DFT results

| formula | space group | method | calculated energy gap [eV] |
|---|---|---|---|
| Na4CaOs3O12 | P-6, hexagonal | DFT-r2SCAN | 0.25 |
| NbMo2O8F | Cc, monoclinic | HSE06+D3 | 3.37 |
| LiAgRe2O8 | I-4, tetragonal | DD-r2SCANH with spin-orbit coupling | 4.75 |
| Ti2Mo2GeC3 | P63/mmc, hexagonal | DFT-r2SCAN | 0.00 |
| HgAl16Sn7O32 | Pm | r2SCANh | 2.48 |
| BaTiTeO6 | P-31c, trigonal | DFT-r2SCAN | 3.07 |
| Ca2MgSc2HfO8 | P21/c, monoclinic | DFT-r2SCAN | 4.17 |
| HgZn2Be2S5 | C2, monoclinic | r2SCAN+rVV10 | 2.67 |
| Si3C2S2 | P-4m2, tetragonal | DFT-HSE06 | 1.07 |
| Mg7MoSn8Sb16 | P-4 | DFT-HSE06 | 0.62 |
| CsSbSe2 | P-3m1, trigonal | DFT-HSE06 | 2.76 |
| LiSi6N4 | Cc, monoclinic | DFT-HSE06 | 1.37 |
| CaY5Be4P8ON21 | Cm, monoclinic | DFT-HSE06 | 3.58 |
| RbYHf2O6 | P4/mmm, tetragonal | DFT-HSE06 | 4.36 |
| W(NH3)O3 | Pc, monoclinic | r2SCAN+rVV10 | 2.51 |
| WMoO6 | P21/m, monoclinic | DFT-HSE06 | 2.64 |